Computed values

hydrolysis of the Ti-O bond of Ti(OH)3-OSi(OH)3 under acidic conditions with H3O⁺ in aqueous solution (cluster model of a silicate of Ti), 3 further explicit waters, etchant at 1 mol/L, hydrolysis
functional: PBE0-D3(BJ)/SMD//B3LYP-D4
remark: this method missed its lab check; includes the metal's uptake of water; the metal may hold too few waters; forms with a further bridge, which can be much lower, were left out
Gibbs free energy of the reactant complex relative to the separated reactants at 25 °C: 6.9 kJ mol⁻¹
activation free energy ΔG‡ for breaking the Ti-O bond at 25 °C (referenced to infinitely separated reactants): 33.6 kJ mol⁻¹
relative Gibbs energy of the post-reaction complex (25 °C, separated reactants as zero): 27.2 kJ mol⁻¹

aluminum nitride (AlN), complex formed by a substitutional C impurity at the N site and a substitutional Hf impurity at the Al site (CN–HfAl), in its lowest form at each charge
functional: r2SCAN meta-GGA
remark: not checked against measurements
relaxation volume ΔV_rel of the 0 charge state: 11.0 Å³
biaxial strain coefficient of the formation energy, (001) plane, tensile strain positive, charge state q = 0: -309 meV/%
strain derivative of the defect formation energy under uniaxial tension along [100], charge state 0: -110 meV/%

gallium nitride (GaN), complex formed by a substitutional Mn impurity at the Ga site and a substitutional Sn impurity at the Ga site (MnGa–SnGa), charge +1, spin 2, about C1 symmetry, nucleus: Mn with 4 N at 1.94 to 2.06 Å, part of the defect and with the most spin
functional: HSE06 hybrid DFT
remark: not checked against measurements
⁵⁵Mn quadrupole coupling constant CQ: 67.3 MHz
asymmetry parameter of the electric-field-gradient (EFG) tensor: 0.52

gaseous Hf(N(CH3)2)3(C2H5)
functional: ωB97X-D3(BJ)
dipole moment μ: 1.31 D